Simulation summary

the (10-16)[1-210] symmetric tilt grain boundary in hcp Ti; r²SCAN (remark: not checked against measurements; r2SCAN puts another bulk phase lower); separation energy per unit area with respect to the crystal's relaxed free surfaces: 3.41 J m-2